Simulation summary

formula; system; method; remark; result
hydroxylated α-cristobalite SiO2(101) (single silanols, 4.9 OH/nm²); band of the O-H stretch of hydrogen-bonded OH bonded to Si (one mode per cell) at the reacting site before the step O-HfCl3* + glycol → O-HfCl2(OCH2CH2OH)* + HCl (earlier: HfCl4 binds at O-H and loses Cl as HCl), 1.6 nm² supercell; r²SCAN+rVV10; not checked against measurements; infrared intensity (per cell, field normal to the surface) 110 km/mol
Ru(0001), with a quarter layer of O in hcp hollows (2×2); "band of the umbrella of CH3 bonded to C (mixed with the scissor of CH2 bonded to C and two Ru; 2 modes per cell) at the reacting site after the step ZnEt2 → ZnEt* + Et*, 1.0 nm² cell"; r²SCAN+rVV10; "not checked against measurements; the product may have lower forms"; infrared intensity (per cell, field normal to the surface) 2.8 km/mol
amorphous HfO2 slab bearing 6.7 OH per square nanometer of surface; "band of the bend of OH bonded to two Hf (the 3rd highest in wavenumber of 7 such; one mode per cell) at the reacting site after the step O-HfCl3* + H2O → O-HfCl2(OH)* + HCl (earlier: HfCl4 binds at O-H and loses Cl as HCl), 1.2 nm² supercell"; DFT-PBEsol; "not checked against measurements; one small patch, and a learned potential made the glass; the product may have lower forms"; infrared intensity (per cell, field normal to the surface) 1.4 km/mol
β-Si3N4(0001) with 6.0 NH2 and 6.0 NH per nm²; band of the antisymmetric Si-N stretch of NH bonded to two Si (one mode per cell) at the reacting site before the step N-H* + Hf(NMe2)4 → N-Hf(NMe2)3* + HNMe2, 1.5 nm² cell; DFT-PBEsol; "not checked against measurements; less sure, as it couples to atoms that were held; rough, from few k-points"; infrared intensity (per cell, summed over both in-plane directions) 450 km/mol
clean monoclinic ZrO2(-111) surface; "band of the antisymmetric deformation of CH3 bonded to N (mixed with the umbrella of CH3 bonded to N; the lower in wavenumber of 2 such; one mode per cell) at the reacting site after the step SiMe3(NMe2) → SiMe3* + NMe2*, 1.3 nm² supercell"; DFT-PBEsol; "not checked against measurements; the product may have lower forms"; infrared intensity (per cell, field normal to the surface) 3.8 km/mol
bare Mo(110); "band of the symmetric Mo-C stretch of C bonded to three Mo, O and W (mixed with the skeletal bend at C bonded to three Mo, O and W; the higher in wavenumber of 2 such; one mode per cell) at the reacting site after the step W(CO)6 → W(CO)5* + CO*, 1.1 nm² cell"; rev-vdW-DF2; "not checked against measurements; the product may have lower forms"; infrared intensity (per cell, field normal to the surface) 8.5 km/mol
amorphous InGaZnO4 slab bearing 6.9 OH per square nanometer of surface; "band of the C-C stretch of CH3 bonded to C (mixed with the O-C stretch of CH bonded to two C and O; the lower in wavenumber of 2 such; one mode per cell) at the reacting site after the step O-AlMe(OiPr)* + H2O → O-Al(OH)(OiPr)* + CH4 (earlier: AlMe2(OiPr) monomer binds at O-H and loses Me as CH4), 1.2 nm² supercell"; r²SCAN+rVV10; "not checked against measurements; one small patch, and a learned potential made the glass; the product may have lower forms"; infrared intensity (per cell, field normal to the surface) 9.5 km/mol
Si(110) slab with H atoms on the remaining surface sites; band of the Ge-H stretch of GeH bonded to Si (one mode per cell) at the reacting site after the step GeH3* → GeH* + H2(g) (at two bonded surface atoms (Si-GeH3 and Si-H)), 1.3 nm² supercell; r²SCAN+rVV10; "not checked against measurements; the product may have lower forms"; infrared intensity (per cell, field normal to the surface) 3.4 km/mol
pristine Ir(111) slab; band of the Mo-Cl stretch of Cl bonded to Mo (one mode per cell) at the reacting site after the step MoO2Cl2 → MoOCl2* + O*, 1.0 nm² supercell; r²SCAN+rVV10; "not checked against measurements; the product may have lower forms"; infrared intensity (per cell, field normal to the surface) 39 km/mol
hydroxylated (111) surface of bixbyite In2O3 with a bridging OH density of 3.4 nm⁻²; "band of the bend of OH bonded to Hf and In (mixed with the Hf-O stretch of OH bonded to Hf and In; the lower in wavenumber of 2 such; one mode per cell) at the reacting site after the step O-H* + HfCl4 → O-HfCl3* + HCl, 1.8 nm² supercell"; rev-vdW-DF2; "not checked against measurements; noisy force constants; the product may have lower forms"; infrared intensity (per cell, field normal to the surface) 0.1 km/mol
GaN(10-10) surface with each top-layer Ga capped by one NH2 and each top-layer N by one H; band of the wag of NH2 bonded to Ga (2 modes per cell) at the reacting site before the step N-H* + SiMe3(NMe2) → N-SiMe3* + HNMe2, 1.0 nm² supercell; r²SCAN+rVV10; not checked against measurements; infrared intensity (per cell, field normal to the surface) 10 km/mol